1. Cu1 F5 Sr1 [#15]: r2SCAN net magnetic moment μ 0.00 Bohr magnetons per atom
2. Ca1 Mn1 O6 Te1 [#163]: r2SCAN+U average Bader volume per Ca atom 12.3 Å^3, average Bader volume per Mn atom 6.7 Å^3, average Bader volume per Te atom 8.5 Å^3, average Bader volume per O atom 14.0 Å^3
3. Ni3 Pd12 V1 [#123]: r2SCAN shortest Ni–Pd bond length 2.70 angstrom, first-neighbor distance r(Pd–Pd) 2.70 angstrom, shortest V–Pd bond length 2.71 angstrom
4. ScHfGaGe3 [Amm2]: r2SCAN optical reflectivity R at 450 nm 54 %, optical reflectivity R at 550 nm 52 %, optical reflectivity R at 633 nm 55 %, optical reflectivity R at 650 nm 55 %